Relaxed structures from a DFT study of the reaction O-SiMe2(OMe)* + H2O → O-SiMe2(OH)* + MeOH (co-reactant's ligand exchange; following O-H* + SiMe2(OMe)2 → O-SiMe2(OMe)* + MeOH; the grafted Si is bonded to one O of the surface) on α-cristobalite SiO2(101) with 4.9 single silanols per nm²

They can include metastable forms, forms that only their symmetry keeps from distorting, and reference structures, such as a clean host or a free molecule. Many lattices were held, and may come from another functional. Learned potentials proposed many of the starting structures, and made any amorphous part.

A slab (2 C, 22 H, 65 O and 33 Si atoms), relaxed in r2SCAN+rVV10 with the first 40 atoms held:
122
Lattice="12.8567 0 0 -2.0524 12.6918 0 0 0 25" pbc="T T F"
H 7.08 2.814 6
H 3.353 5.987 6
H -0.375 9.16 6
H 8.755 12.333 6
H 1.73 0.184 6.474
H 10.859 3.357 6.474
H 7.132 6.53 6.474
H 3.405 9.703 6.474
O 5.86 1.102 7.332
O 2.133 4.275 7.332
O 11.262 7.448 7.332
O 7.535 10.621 7.332
Si 6.589 2.542 7.355
Si 2.862 5.715 7.355
Si -0.866 8.888 7.355
Si 8.264 12.061 7.355
Si 2.254 0.294 7.843
O 9.266 0.518 7.774
Si 11.383 3.467 7.843
O 5.539 3.691 7.774
Si 7.656 6.64 7.843
O 1.812 6.864 7.774
Si 3.929 9.813 7.843
O 10.942 10.037 7.774
O 0 2.816 7.898
O 9.129 5.989 7.898
O 5.402 9.162 7.898
O 1.675 12.335 7.898
Si 5.232 0.017 8.345
O 2.383 1.84 8.29
Si 1.505 3.19 8.345
O 11.512 5.013 8.29
Si 10.634 6.363 8.345
O 7.785 8.186 8.29
Si 6.907 9.536 8.345
O 4.058 11.358 8.29
O 7.806 2.577 8.414
O 4.078 5.75 8.414
O 0.351 8.923 8.414
O 9.48 12.096 8.414
Si 9.11 1.722 8.846
O 10.409 2.68 8.864
Si 5.379 4.891 8.853
O 6.679 5.851 8.866
Si 1.649 8.065 8.852
O 2.955 9.018 8.869
Si 10.778 11.238 8.853
O -0.773 12.19 8.867
O 5.263 0.626 9.84
O 1.54 3.839 9.821
O 10.667 7.02 9.816
O 6.893 10.166 9.835
O 8.946 1.142 10.341
O 5.197 4.306 10.349
O 1.436 7.482 10.344
O 10.551 10.67 10.348
O 0.122 2.143 11.228
O 9.16 5.387 11.204
Si 9.979 6.782 11.25
Si 4.607 0.398 11.294
Si 0.877 3.576 11.263
O 5.446 8.562 11.331
Si 6.253 9.971 11.303
O 1.747 11.686 11.302
O 3.594 1.624 11.595
O -0.165 4.765 11.596
O 8.979 8 11.586
O 5.272 11.201 11.661
Si 9.438 1.408 11.861
Si 5.676 4.524 11.883
Si 1.912 7.673 11.879
Si 11.068 10.855 11.873
O -0.322 10.211 12.036
O 10.895 0.773 12.135
O 7.15 3.921 12.141
O 3.383 7.044 12.097
O 9.574 2.984 12.186
O 5.786 6.098 12.235
Si 8.696 4.328 12.347
O 2.048 9.23 12.283
O -1.648 12.416 12.27
O 5.756 0.438 12.433
Si 12.45 1.116 12.374
O 2.037 3.61 12.392
O 11.134 6.762 12.384
Si 4.914 7.447 12.381
O 7.441 9.982 12.401
Si 1.203 10.609 12.392
Si 3.359 2.742 12.743
Si -0.407 5.89 12.738
O 8.361 0.698 12.819
O 4.625 3.746 12.839
O 0.867 6.883 12.832
Si 8.749 9.103 12.751
Si 5.077 12.346 12.799
O 10.032 10.083 12.85
O -0.171 1.811 13.832
O 8.939 4.999 13.814
O 5.036 8.031 13.906
O 1.374 11.238 13.874
H 9.853 4.962 14.136
H 0.739 1.772 14.163
O 3.011 2.009 14.158
O -0.771 5.166 14.153
H 5.938 8.141 14.238
O 8.386 8.365 14.158
H 3.391 1.133 14.3
H -0.393 4.293 14.314
H 8.765 7.492 14.314
O 4.988 11.709 14.257
H 1.965 10.714 14.462
H 3.694 9.14 14.814
O 3.317 9.905 15.282
Si 4.436 11.069 15.655
H 6.492 9.712 15.899
H 2.596 12.639 16.106
C 5.896 10.364 16.545
C 3.518 12.349 16.619
H 6.175 0.557 16.758
H 6.559 11.169 16.875
H 5.597 9.792 17.427
H 3.239 11.973 17.607

A slab (2 C, 22 H, 65 O and 33 Si atoms), relaxed in r2SCAN+rVV10 with the first 40 atoms held:
122
Lattice="12.8567 0 0 -2.0524 12.6918 0 0 0 25" pbc="T T F"
H 7.08 2.814 6
H 3.353 5.987 6
H -0.375 9.16 6
H 8.755 12.333 6
H 1.73 0.184 6.474
H 10.859 3.357 6.474
H 7.132 6.53 6.474
H 3.405 9.703 6.474
O 5.86 1.102 7.332
O 2.133 4.275 7.332
O 11.262 7.448 7.332
O 7.535 10.621 7.332
Si 6.589 2.542 7.355
Si 2.862 5.715 7.355
Si -0.866 8.888 7.355
Si 8.264 12.061 7.355
Si 2.254 0.295 7.843
O 9.267 0.518 7.774
Si 11.383 3.467 7.843
O 5.539 3.691 7.774
Si 7.656 6.64 7.843
O 1.812 6.864 7.774
Si 3.929 9.813 7.843
O 10.941 10.037 7.774
O 0 2.816 7.898
O 9.129 5.989 7.898
O 5.402 9.162 7.898
O 1.675 12.335 7.898
Si 5.232 0.017 8.345
O 2.383 1.84 8.29
Si 1.505 3.19 8.345
O 11.512 5.013 8.29
Si 10.634 6.363 8.345
O 7.785 8.186 8.29
Si 6.907 9.536 8.345
O 4.058 11.358 8.29
O 7.806 2.577 8.414
O 4.078 5.75 8.414
O 0.351 8.923 8.414
O 9.481 12.096 8.414
Si 9.109 1.723 8.848
Si 1.643 8.063 8.849
Si 10.782 11.239 8.849
O 10.409 2.679 8.864
Si 5.378 4.892 8.858
O 6.681 5.849 8.865
O 2.955 9.012 8.87
O -0.772 12.193 8.867
O 5.283 0.632 9.839
O 1.546 3.837 9.819
O 10.665 7.021 9.817
O 6.905 10.125 9.85
O 8.946 1.154 10.349
O 1.359 7.485 10.327
O 10.583 10.672 10.35
O 5.197 4.318 10.359
O 0.118 2.131 11.206
O 9.202 5.356 11.209
O 1.823 11.614 11.241
Si 4.634 0.353 11.288
Si 0.887 3.557 11.257
Si 10.011 6.757 11.261
Si 6.297 9.92 11.332
O 5.518 8.514 11.435
O 3.591 1.541 11.623
O -0.155 4.737 11.607
O 9.002 7.962 11.634
O 5.311 11.156 11.662
Si 1.93 7.619 11.834
Si 9.44 1.397 11.872
Si 5.672 4.512 11.9
O 3.394 6.956 11.87
Si -1.739 10.87 11.866
O -0.275 10.23 12.05
O 10.9 0.758 12.137
O 7.158 3.915 12.124
O 9.569 2.964 12.239
O 5.762 6.064 12.325
O 2.084 9.173 12.264
Si 1.272 10.562 12.35
O -1.621 12.429 12.267
O 5.769 0.367 12.445
Si 12.455 1.117 12.365
O 2.053 3.564 12.379
Si 8.698 4.32 12.356
O 11.178 6.751 12.379
Si 4.85 7.404 12.425
O 7.512 9.987 12.407
Si 3.365 2.69 12.746
Si -0.374 5.867 12.747
O 8.372 0.659 12.826
O 4.645 3.671 12.831
O 0.915 6.839 12.83
Si 8.822 9.107 12.758
O 10.092 10.096 12.847
Si 5.099 12.291 12.799
O -0.17 1.821 13.819
O 8.919 5.024 13.813
O 1.445 11.237 13.827
O 4.656 7.921 13.925
H 0.741 1.787 14.15
H 9.83 5.006 14.144
O 2.993 1.984 14.17
O -0.748 5.15 14.162
O 8.572 8.434 14.227
H 3.374 1.113 14.334
H -0.405 4.26 14.305
H 8.609 7.47 14.285
H 2.26 11.016 14.293
O 4.969 11.622 14.26
H 5.27 8.502 14.428
H 8.086 11.923 14.574
H 7.141 9.227 15.042
O 6.254 9.523 15.319
Si 5.942 11.135 15.509
C 7.535 12.078 15.507
H 9.418 0.462 15.608
H 8.174 11.757 16.335
H 4.037 10.678 16.983
C 4.927 11.313 17.04
H 4.596 12.345 17.186
H 5.492 11.008 17.924
